Simulation summary

amorphous gallium zinc oxide with an atomic Ga:Zn ratio of 1:5, O atom (bonded to 1 Ga and 2 Zn; to 1 Ga and 3 Zn without the defect; 2.87 Å from the defect) at an O vacancy (charge 0; the missing O was bonded to 1 Ga and 2 Zn; nearest metals Zn at 1.6 Å, Zn at 1.6 Å, Ga at 1.6 Å, Zn at 3.2 Å and Zn at 3.4 Å)
functional: r2SCAN
remark: not checked against measurements; a learned potential made the glass; with the core hole its sign may differ
O 1s binding energy shift in the initial-state approximation, relative to the O mean in the pristine film: 0.30 eV
initial-state O 1s core-level binding energy shift relative to the same atom in the defect-free structure: 0.05 eV

a-InGaZnO (In:Ga:Zn = 3:2:1), O atom (neighbours Ga at 1.82 Å (which has 4 O), Ga at 1.88 Å (5 O), In at 2.10 Å (6 O); 3.42 Å from the defect) at an O vacancy holding two H (charge 0; as two H on metals; the missing O was bonded to 3 In and 1 Ga; nearest metals In at 2.1 Å, Ga at 2.2 Å, In at 2.4 Å, In at 2.4 Å and Ga at 3.7 Å)
functional: r2SCAN
remark: not checked against measurements; a learned potential made the glass; with the core hole its sign may differ
O 1s binding energy shift in the initial-state approximation, relative to the O mean in the pristine film: -1.11 eV
initial-state O 1s core-level binding energy shift relative to the same atom in the defect-free structure: -0.52 eV